a-SiO2 with OH coverage of 4.1 nm⁻², surface O atom (bonded to H and Si, and to Ti of the adsorbate; donating an H bond to O; 0.4 Å below the adsorbate-free surface's top heavy atom; one of 2 alike) beside intact adsorbed TiI4, 0.69 nm⁻² coverage; r²SCAN on r²SCAN+rVV10 geometries (remark: one small patch, and a learned potential made the glass; the surface is metastable, as it has a lower form); Bader charge of O (ground state): -1.53 e; Bader charge of O (with the core hole, counting its charge): -0.92 e; range of the initial-state O 1s shifts over the like atoms (highest less lowest): 0.11 eV
hydroxylated α-Al2O3(0001) surface with 15.3 bridging OH groups per nm², surface O atom (bonded to 2 Al, and to Hf of the adsorbate; accepting an H bond from O; level with the adsorbate-free surface's top heavy atom) beside the adsorbed product of the step O-H* + Hf(NEtMe)4 → O-Hf(NEtMe)3* + HNEtMe, 0.73 nm⁻² coverage; r²SCAN on r²SCAN+rVV10 geometries (remark: the product may have lower forms); Bader charge of O (ground state): -1.53 e; Bader charge of O (with the core hole, counting its charge): -0.88 e
hydroxylated m-HfO2(001) at a bridging OH coverage of 7.6 nm⁻², surface O atom (bonded to 2 Hf, and to Sn of the adsorbate; 0.6 Å below the adsorbate-free surface's top heavy atom; one of 2 alike) beside the adsorbed product of the step O-H* + Sn(NMe2)4 → O-Sn(NMe2)3* + HNMe2, 0.95 nm⁻² coverage; r²SCAN on r²SCAN+rVV10 geometries (remark: the product may have lower forms); Bader charge of O (ground state): -1.31 e; Bader charge of O (with the core hole, counting its charge): -0.80 e; range of the initial-state O 1s shifts over the like atoms (highest less lowest): 0.18 eV
adsorbate-free Ru(0001), O atom (bonded to N, and to Ru of the surface) of intact adsorbed N2O, 0.99 nm⁻² coverage; r²SCAN on r²SCAN+rVV10 geometries (remark: at best metastable, as a reacted form is lower); Bader charge of O (ground state): -0.60 e; Bader charge of O (with the core hole, counting its charge): -0.45 e; adsorbate's gain of Bader electrons with the core hole (which overstates the charge transfer): 0.80
hydroxyl-terminated hexagonal La2O3(0001) with a surface OH density of 10.0 nm⁻², surface O atom (bonded to H and 2 La, and to Mo of the adsorbate; donating an H bond to O; 0.3 Å below the adsorbate-free surface's top heavy atom) beside the adsorbed product of the step O-H* + MoO2Cl2 → O-MoO2Cl* + HCl, 0.83 nm⁻² coverage; r²SCAN on r²SCAN+rVV10 geometries (remark: one of several forms of this termination; the surface is metastable, as it has a lower form; the product may have lower forms); Bader charge of O (ground state): -1.34 e
clean C54-TiSi2(001) slab, O atom (bonded to H and C, and to Ti of the surface) of intact adsorbed EtOH, 0.64 nm⁻² coverage; r²SCAN on r²SCAN+rVV10 geometries (remark: the thin slab distorts; the surface is metastable, as it has a lower form); Bader charge of O (ground state): -1.26 e; Bader charge of O (with the core hole, counting its charge): -1.19 e; adsorbate's gain of Bader electrons with the core hole (which overstates the charge transfer): 0.49
IGZO [P2/m], pair made of In-site Sn and Zn-site Li (SnIn–LiZn), Ga/Zn row ordering, q = 0, In site with 6 In–O bonds of 2.17–2.23 Å; r²SCAN; Bader charge of O (one atom 3.7 Å from the defect's centre): -1.29 e; Bader charge of O (one atom 4.0 Å from the defect's centre): -1.31 e; Bader charge of Ga (one atom 4.1 Å from the defect's centre): 1.93 e; Bader charge of Ga (one atom 4.7 Å from the defect's centre): 1.93 e; Bader charge of Zn (one atom 4.7 Å from the defect's centre): 1.34 e
clean monoclinic ZrO2(001) surface, surface O atom (bonded to 4 Zr; 2.6 Å below the surface's top heavy atom; one of 4 alike); r²SCAN on r²SCAN+rVV10 geometries (remark: the surface is metastable, as it has a lower form); Bader charge of O (ground state): -1.33 e; Bader charge of O (with the core hole, counting its charge): -0.83 e
wurtzite zinc oxide [P63mc], Zn-site Sb (SbZn), charge +1, atom: O with 1 Sb at 2.04 Å and 3 Zn at 2.08 to 2.09 Å, 2.0 Å from the defect; r²SCAN; Bader charge of O (ground state): -1.28 e; change in the Bader charge of O (from the perfect crystal): -0.01 e
rutile germanium dioxide, pair made of the H interstitial and a Ge vacancy defect (H_i–Vac_Ge), charge -3, atom: O with 1 H at 0.99 Å and 2 Ge at 1.88 to 1.89 Å, 1.0 Å from the defect; r²SCAN; Bader charge of O (ground state): -1.32 e; change in the Bader charge of O (from the perfect crystal): -0.03 e
Si(100)-(2×1), with one H on each dimer atom, O atom (in C5H3F6O2; bonded to C, and to Si of the surface; accepting an H bond from O) of reacted hexafluoroacetylacetone (enol) (turned into C5H3F6O2 (with H from the slab, on Si)), coverage 0.85 per nm²; r²SCAN on r²SCAN+rVV10 geometries (remark: other products may be lower); Bader charge of O (ground state): -1.39 e; Bader charge of O (with the core hole, counting its charge): -0.82 e; adsorbate's gain of Bader electrons with the core hole (which overstates the charge transfer): 0.19
Mo(110)/amorphous Al2O3/Mo(110) with an excess of 6.2 O atoms nm⁻², O atom (bonded to 1 Al at 1.81 Å and 2 Mo at 1.97 to 2.06 Å; 2.5 Å from the defect's centre; 1.3 Å outside the electrode's outer plane) at a Mo vacancy (0.3 Å outside the electrode's outer plane) in a stack; r²SCAN (remark: one small model of the interface; the stack has a lower, rebuilt form); Bader charge of O (ground state): -1.32 e